First-principles data

With optB86b-vdW on r2SCAN geometries, we obtain for Ta-site Zr (Zr_Ta) in ditantalum nitride [P-31m, No. 162] (remark: not checked against measurements) a solution energy (against bulk Zr and bulk Ta) of -0.63 eV.
Calculations on Re on Al's site in PtAl2 [Fm-3m] with PBEsol on r2SCAN geometries (remark: not checked against measurements) yield a solution energy (against bulk Re and bulk Al) of 2.85 eV.
Calculations on interstitial Sn in amorphous ZrO2 (charge state q = 0, lowest-energy site per supercell, averaged over supercells) with DD-PBE0 on r2SCAN geometries (remark: not checked against measurements; a learned potential made the glass) yield a solution energy (against a free Sn atom) of -0.19 eV.
Calculations on one Kr atom in Ga2O3 (amorphous) (lowest-energy solute site in one amorphous cell, centred 2.38 Å from the nearest atom of the solute-free host, minimum solute–host separation r(Kr–O) = 2.68 Å) with r2SCAN on r2SCAN+rVV10 geometries (remark: not checked against measurements; a learned potential made the glass) yield a solution energy (from the free gas, negative if bound) of 1.61 eV.
Calculations on interstitial Zn in amorphous W2C (starting positions at the largest voids, after relaxation, mean over sites) with PBEsol on r2SCAN geometries (remark: not checked against measurements; a learned potential made the glass; the glass settled further at some sites) yield a solution energy (against bulk Zn) of 1.00 eV.
With PBEsol on r2SCAN geometries, we obtain for Ca on W's site in W2N [I41/amd] (remark: not checked against measurements; the host's order may not be its lowest) a solution energy (against bulk Ca and bulk W) of -0.57 eV.
Calculations on one He atom in GeO2 (amorphous) (lowest-energy solute site in one amorphous cell, centred 2.9 Å from the nearest atom of the solute-free host, minimum solute–host separation r(He–O) = 2.93 Å) with r2SCAN+rVV10 (remark: not checked against measurements; a learned potential made the glass) yield a solution energy (from the free gas, negative if bound) of -0.04 eV and a zero-point correction to the solution energy of 0.02 eV.
With RPBE on r2SCAN geometries, we obtain for interstitial Pt (Pt_i) in dimolybdenum nitride [I4_1/amd, No. 141] (remark: not checked against measurements; the host's order may not be its lowest; the perfect host can distort, which makes this less sure; a lower, disordered structure isn't counted) a solution energy (against bulk Pt) of 3.97 eV.
With RPBE on r2SCAN geometries, we obtain for interstitial In (In_i) in niobium diboride [P6/mmm, No. 191] (remark: not checked against measurements; it pushes an atom of B off its site) a solution energy (against bulk In) of 12.03 eV.
With DFT (r2SCAN), we obtain for Ni on Nb's site in NbC [Fm-3m] (rich limits set by the pure elements or spontaneous vacancies, ignoring other compounds) (remark: not checked against measurements) a solution energy (Nb-rich, Ni from bulk Ni) of 2.59 eV and a solution energy (C-rich, Ni from bulk Ni) of 2.53 eV.
Calculations on interstitial F in Pd [Fm-3m] (most stable site, F next to 4 Pd, F taken from HF with release of H2) with PBEsol on rescaled r2SCAN geometries (remark: not checked against measurements; run without spin, though r2SCAN would give the crystal moments) yield a solution energy (without zero-point energy) of 4.50 eV and a solution energy (with zero-point energy from r2SCAN) of 4.45 eV.
Calculations on Pt on Al's site in Ti2AlC [P63/mmc] with DFT (r2SCAN) (remark: not checked against measurements) yield a solution energy (against bulk Pt and bulk Al) of -0.23 eV.
Calculations on interstitial C (C_i) in hafnium [P6_3/mmc, No. 194] (preferred site, C with 6 Hf nearest neighbors, CH4 as C source and H2 as by-product) with DFT (r2SCAN) (remark: this method missed its lab check on heats of solution) yield a solution energy (without zero-point energy) of -0.81 eV and a solution energy (with zero-point energy) of -1.37 eV.
With r2SCAN+rVV10 on r2SCAN geometries, we obtain for interstitial Ti in amorphous SiO2 (net charge +3, Fermi energy at midgap, cell average over ground-state sites) (remark: not checked against measurements; a learned potential made the glass) a solution energy (against bulk Ti) of 3.36 eV and a solution energy (against a free Ti atom) of -1.52 eV.
With PBEsol on r2SCAN geometries, we obtain for Au on N's site in Nb4N3 [I4/mmm] (the lowest of the inequivalent sites, rich limits set by the pure elements or spontaneous vacancies, ignoring other compounds) (remark: not checked against measurements) a solution energy (Nb-rich, Au from bulk Au) of 5.41 eV and a solution energy (N-rich, Au from bulk Au) of 8.13 eV.
With r2SCAN+rVV10, we obtain for one Ar atom in GeSe (amorphous) (lowest-energy solute site in one amorphous cell, centred 3.42 Å from the nearest atom of the solute-free host, minimum solute–host separation r(Ar–Se) = 3.55 Å) (remark: not checked against measurements; a learned potential made the glass) a solution energy (from the free gas, negative if bound) of -0.25 eV and a zero-point correction to the solution energy of 0.01 eV.